DFT results

| Compound | Space group | Functional | Remark | ΔH_f [eV/atom] |
|---|---|---|---|---|
| Sc2GeTe | R-3m | r²SCAN | - | -1.20 |
| ZrTa2Ti3 | P4/mmm | HSE | - | 0.13 |
| Ti2Si2O7 | C2/m | TM | doubtful: it includes the strain energy of another functional's geometry | -2.85 |
| RbCdIrI3BrCl2 | P1 | r²SCAN | - | -1.03 |